Calculated properties

r2SCAN predicts that the (210) surface of MnNiGe in F-43m has a work function of 4.42 eV.
r2SCAN gives the (100) surface of Mn3Pd4In in Pmma a work function of 4.46 eV.
r2SCAN+rVV10 predicts that orthorhombic SnGaInGe2Te(100) in Pmma, No. 51 has a work function of 4.28 eV.
r2SCAN+rVV10 predicts that the (110) surface of Cu3CdAs4 in I-42m has a work function of 4.68 eV.
r2SCAN gives rhombohedral Mn2Ti4Sc(10-17) in R-3m, No. 166 a work function of 4.12 eV.
r2SCAN gives the (11-20) surface of Mn3Zn2Ga in P-3m1 a work function of 4.49 eV.
r2SCAN gives hexagonal AlTi2N(10-10) in P6_3/mmc, No. 194 a work function of 3.95 eV.
r2SCAN+rVV10 predicts that the (0001) surface of Zr2N2Te in P63/mmc has a work function of 5.23 eV.
r2SCAN predicts that orthorhombic NiNbGe(013) in Pnma, No. 62 (no spin) has a work function of 4.39 eV.
r2SCAN gives trigonal Co9Ta2Ti(0001) in P-3m1, No. 164 a work function of 5.06 eV.
PBEsol gives monoclinic Co2ScLaC2(100) in P2_1, No. 4 (no spin) a work function of 2.21 eV.
r2SCAN gives B20-type manganese monogermanide(110) a work function of 4.68 eV.